Calculated properties

HSE06 run on gallium arsenide (GaAs), Ta_Ga, charge +1, spin 1/2, about D2d symmetry, nucleus: As with 3 Ga at 2.48 to 2.50 Å and 1 Ta at 2.50 Å, 2.5 Å from the atom with the most spin, mean of 4 alike (remark: the isotropic part lacks core polarization; in a test radical the isotropic part was over 25% off the all-electron value) finished: principal ⁷⁵As hyperfine value (smallest in size) = -40.9 MHz, principal ⁷⁵As hyperfine value (middle in size) = -42.6 MHz, principal ⁷⁵As hyperfine value (largest in size) = -52.8 MHz